First-principles data

Task: estimate the r2SCAN+rVV10 result for an O vacancy near the interface of amorphous SiO2 on one-layer MoS2 (6.1 Å into the amorphous SiO2 from interface 1, at a site bonded to 2 Si) (remark: one site in one model; a metastable level in HSE06; the same calculation in HSE06 missed its lab check).
Answer: energy separation from the monolayer MoS2 VBM up to the (+2/+1) transition level 0.19 eV

Task: estimate the TASK result for interstitial O near the interface of amorphous HfO2 on monolayer MoS2 (5.5 Å into the amorphous HfO2 from interface 1, bonded to 1 Hf + 1 O at charge +1, bonded to 3 Hf at charge -2) (remark: one site in one model; a metastable level in HSE06; includes a wider rearrangement of the stack; the defect moves or rebonds away from this site; its depth differs with its charge; the same calculation in HSE06 missed its lab check).
Answer: energy separation from the monolayer MoS2 VBM up to the (0/-1) transition level 0.85 eV